Calculated properties

Q: What does r2SCAN give for V2FeS4 (#12)?
A: The magnetic moment is 0.64 μB per atom.

Q: What does r2SCAN give for the (101) surface of Co5InAl4 (P4/mmm) (11.1 Å film) (remark: doubtful)?
A: The magnetic moment is 0.31 μB per atom.